Computed values

At the r2SCAN+rVV10 level, a lone Cu adatom at a step of W(110) whose edge runs along a close-packed row (remark: the slab's magnetism may be an artefact) shows a distance to the nearest W atom (at the step's foot) of 2.46 Å, a Bader charge (at the step's foot) of -0.26 e and a magnitude of its Hirshfeld spin moment (at the step's foot) of 0.00 μB.